Computed values

| Compound | Case | Method | Remark | ¹⁷O NMR quadrupolar coupling parameter C_Q [MHz] |
|---|---|---|---|---|
| amorphous InGaZnO4 of low density (5.53 g/cm³) | O atom (bonded to 1 In and 3 Zn at 1.93 to 2.11 Å), defect-free, quenched sample 4 | HSE06 on r2SCAN geometries | such values missed their lab check; a learned potential made the glass | 2.10 |